Within WC, the point defect Cu_Ge in MnGaGe (P4/nmm, No. 129) (1 in 8) (remark: doubtful) is found to have a total spin magnetic moment of the cell of 15.26 Bohr magnetons.
Within PBEsol, the point defect V_P⁰ (site 2 of 8) in In₃GaAl₄P₈ (Pm, No. 6) (32-atom cell) (remark: doubtful) is found to have a total spin magnetic moment of the cell of 0.080 Bohr magnetons and a max. atomic spin moment ms of 0.009 Bohr magnetons.
Within r2SCAN, the point defect Ag_Mg in MgHgSi₂P₄ (I4̄, No. 82) (1 in 8) is found to have a total spin magnetic moment of the cell of 1 Bohr magnetons and a max. atomic spin moment ms of 0.123 Bohr magnetons.
F substituting for O (next to 2 Ni and 1 Te) in NiTeO4 (P21/c) (1 in 24) was studied in r2SCAN+rVV10, where its total spin magnetic moment of the cell equals 0.945 Bohr magnetons and its max. atomic spin moment ms equals 1.692 Bohr magnetons.
The point defect Se_Au⁰ in Au₃TaSe₄ (P4̄3m, No. 215) (32-atom cell) was studied in r2SCAN, where its total spin magnetic moment of the cell equals 1 Bohr magnetons and its max. atomic spin moment ms equals 0.295 Bohr magnetons.
The point defect V_Zn⁰ (site 1 of 6) in CdZn₃O₄ (Pm, No. 6) (32-atom cell) was studied in SOGGA (remark: doubtful: the moment doesn't fit the electron count, so bands are partly filled on this k-mesh), where its total spin magnetic moment of the cell equals 1.75 Bohr magnetons and its max. atomic spin moment ms equals 0.338 Bohr magnetons.
Within LDA, the point defect V_Cd⁰ in cadmium tin diarsenide (P4̄m2, No. 115) (32-atom cell) (remark: doubtful) is found to have a total spin magnetic moment of the cell of 0.485 Bohr magnetons and a max. atomic spin moment ms of 0.041 Bohr magnetons.
Within r2SCAN, the point defect P_Fe⁰ in grattarolaite (Fe₃PO₇) (33-atom cell) (remark: not the ground state) is found to have a total spin magnetic moment of the cell of 38 Bohr magnetons and a max. atomic spin moment ms of 4.128 Bohr magnetons.